Calculated properties

monoclinic wolframite scandium orthoniobate, Ti<sub>Nb</sub> center, in the growth that favours it most | r2SCAN with HSE06 band edges (remark: further charges may be stable) | defect formation energy E^f for a mid-gap Fermi level 0.31 eV
monoclinic lanthanum orthotantalate, W<sub>Ta</sub> center, in the growth that favours it most | r2SCAN with HSE06 band edges | defect formation energy E^f for a mid-gap Fermi level -0.84 eV
LaTmO<sub>3</sub> (lanthanum thulium oxide) (space group Pnma), Mg<sub>Tm</sub> center, in the growth that favours it most | r2SCAN with HSE06 band edges | defect formation energy E^f for a mid-gap Fermi level -0.49 eV
CaHfTi<sub>2</sub>O<sub>7</sub> (calcium hafnium titanium oxide) (space group P-1), Ti<sub>Hf</sub> center, site 2i at 0.5 0.76 0.97, in the growth that favours it most | r2SCAN with HSE06 band edges | defect formation energy E^f for a mid-gap Fermi level 0.26 eV